Calculated properties

zinc-blende silicon carbide, Hf substitutional on C, charge state +2, Hf relaxed off-center, resembling an interstitial–vacancy pair
functional: PBEsol
remark: from a small supercell, whose images affect the defect strongly
distance r(Hf–C) to the 3 nearest C atoms adjacent to Hf or to its site before relaxation: 2.15 Å
Hf–C stretching force constant for the 3 nearest C atoms among the neighbors of Hf and of its initial site: 10.8 eV/Å²
distance r(Hf–Si) to the 3 nearest Si atoms adjacent to Hf or to its site before relaxation: 2.36 Å
Hf–Si stretching force constant for the 3 nearest Si atoms among the neighbors of Hf and of its initial site: 17.5 eV/Å²
4th shortest Hf···Si contact distance among Si atoms adjacent to Hf or to its initial position: 3.00 Å
Hf–Si stretching force constant for the 4th nearest Si among the neighbors of Hf and of its initial site: 1.5 eV/Å²